Hf3CSb in Cmcm by r2SCAN meta-GGA => mean interband ε2 from 800 to 2500 nm 27
TaRh6Pt5 in Cmmm by r2SCAN meta-GGA => electrons per atom (filled shells, Ta 5d) 3.7, band centre from the Fermi level (filled shells, Ta 5d) -3.56 eV, electrons per atom (filled shells, Rh 4d) 8.2, band centre from the Fermi level (filled shells, Rh 4d) -2.81 eV, electrons per atom (filled shells, Pt 5d) 8.8, band centre from the Fermi level (filled shells, Pt 5d) -3.82 eV
rhombohedral NiTi3Sb2(PO4)6 in R3, no. 146 by r2SCAN+U => calculated band gap 0.92 eV
monoclinic Ta-Mo compound Ta6Mo in C2/m, no. 12 by r2SCAN meta-GGA => field gradient Vzz (Mo) 1.55 ×10²¹ V/m², field gradient's asymmetry (Mo) 0.46, quadrupole coupling size (Mo) 0.827 MHz, highest NQR line (Mo) 0.239 MHz
La3(TeO6)(BO3) in P63 by r2SCAN meta-GGA => electrons per atom (filled shells, Te 5s) 0.7, band centre from the valence band top (filled shells, Te 5s) -8.38 eV, electrons per atom (filled shells, Te 5p) 1.2, band centre from the valence band top (filled shells, Te 5p) -4.58 eV, electrons per atom (filled shells, O 2p) 4.9, band centre from the valence band top (filled shells, O 2p) -1.81 eV
triclinic MnI2F in P-1, no. 2 by HSE06 hybrid DFT => sizes of the largest moments within atomic spheres (Mn) 3.99 μB
rhombohedral manganese scandium tin oxide MnSc2SnO6 in R3, no. 146 by r2SCAN+U => field gradient Vzz (Mn) 3.13 ×10²¹ V/m², field gradient's asymmetry (Mn) 0.00, quadrupole coupling size (Mn) 25.0 MHz, highest NQR line (Mn) 7.50 MHz, field gradient Vzz (Sn) 2.73 ×10²¹ V/m², field gradient's asymmetry (Sn) 0.00
monoclinic TiP3O9 (titanium(III) metaphosphate) in Cc, no. 9 by r2SCAN+U => bulk over shear modulus 1.26, longitudinal sound speed 6.04 km/s, transverse sound speed 3.75 km/s, mean sound speed 4.14 km/s, Debye temperature 528 K, minimum lattice thermal conductivity 1.4 W/(m K)
rhombohedral europium ruthenium oxide Eu6RuO12 in R-3, no. 148 by r2SCAN meta-GGA => mean Bader basin volume (Eu) 15.0 Å³, mean Bader basin volume (Ru) 10.1 Å³, mean Bader basin volume (O) 13.9 Å³
orthorhombic Fe-Rh-Ir compound FeRh6Ir5 in Immm, no. 71 by r2SCAN meta-GGA => states at Fermi level with spin-orbit coupling 1.01 per eV per atom, cohesive energy with spin-orbit coupling 5.73 eV/atom
CaLa2Ag2Al7 in R-3m by r2SCAN meta-GGA => resistivity times mean free path along worst axis 26.2 ×10⁻¹⁶ Ω m²
monoclinic potassium chloride KCl2 in C2/m, no. 12 by r2SCAN+rVV10 shifted to the HSE06 gap => refractive index at 589 nm (at 25° from c) 1.52, refractive index at 589 nm (along b) 1.53, refractive index at 589 nm (at 20° from a) 2.48